{"formula": "adsorbed H monomer on ML 1T-PtS2", "xc": "r2SCAN+rVV10", "d(ad–S), shortest, most stable site [Å]": 1.37, "height h at the preferred adsorption site, above the top atom of the clean surface [Å]": 1.13, "net atomic charge from Bader analysis at the most stable site [e]": 0.02, "absolute Hirshfeld spin moment of the adatom at its most stable site [Bohr magnetons]": 0.02}
{"formula": "a single Pb adatom on monolayer 1T-SnS2", "xc": "r2SCAN+rVV10", "d(ad–S), shortest, most stable site [Å]": 2.78, "height h at the preferred adsorption site, above the top atom of the clean surface [Å]": 1.24, "net atomic charge from Bader analysis at the most stable site [e]": 0.97, "absolute Hirshfeld spin moment of the adatom at its most stable site [Bohr magnetons]": 0.00}
{"formula": "Mo single adatom on one-layer WS2, 3% biaxial stretch", "xc": "r2SCAN+rVV10", "nearest-neighbor S distance at the saddle point of the minimum-barrier hop [Å]": 2.29, "vertical distance above the clean surface's outermost atom at the saddle of the minimum-barrier hop [Å]": 0.87, "Bader charge at the saddle point of the lowest-barrier hop [e]": 0.88, "Hirshfeld spin moment (absolute value) of the diffusing adatom at the top of the lowest hopping barrier [Bohr magnetons]": 1.70}